Calculated properties

tetragonal AgAlSe$_2$ [P$\bar{4}$m2] (+1.5% biaxial strain in the (001) plane) was studied in r²SCAN+SOC, where its elastic strain energy equals 2.206 meV atom⁻¹ and its average in-plane stress (tensile positive) equals 0.956 GPa.